Compound, Symmetry, System, Functional, Remark, Highest zone-center phonon [cm-1]
TaSi₄C₅, No. 160, -, SevenNet-0 (machine-learned potential), without LO-TO splitting, 818
cubic strontium zirconium trioxide, -, -, r²SCAN, without LO-TO splitting, 566
Mo3Pd, Pm-3m, on the lattice of Mo3Ni, EAM (force field), without LO-TO splitting, 216
InI, -, sheet, GGA-PBE, without LO-TO splitting, 101